Calculated properties

Task: estimate the DFT-r2SCAN result for wurtzite ZnO with Sn on 4.17% of the cation sites and compensating vacancies on 4.17% of the cation sites (stress-free, one quasi-random Zn44Sn2O48 cell) (remark: the same calculation in HSE06 missed its lab check).
Answer: computed band gap (counting any defect levels) 0.98 eV

Task: estimate the DFT-PBEsol result for polar orthorhombic (Pca21) HfO2 with Ti on 6.25% of the cation sites (clamped to the polar phase's (111) plane at -3% biaxial strain, in its own lowest orientation, one quasi-random Hf30Ti2O64 cell) (remark: not checked against measurements).
Answer: computed band gap (counting any defect levels) 3.06 eV

Task: estimate the r²SCAN+rVV10 result for zinc blende AlN with Ti on 4.17% of the cation sites and C on 4.17% of the anion sites (stress-free, one quasi-random Al46Ti2C2N46 cell) (remark: the same calculation in HSE06 missed its lab check).
Answer: computed band gap (counting any defect levels) 3.29 eV

Task: estimate the HSE06 on r²SCAN+rVV10 geometries result for AlN in the flat-layer P6_3/mmc-type hexagonal structure (planarity imposed), 16.7% of cation sites occupied by Y (clamped to the wurtzite phase's (0001) plane at +1% biaxial strain, one quasi-random Al40Y8N48 cell) (remark: this method missed its lab check).
Answer: computed band gap (counting any defect levels) 3.20 eV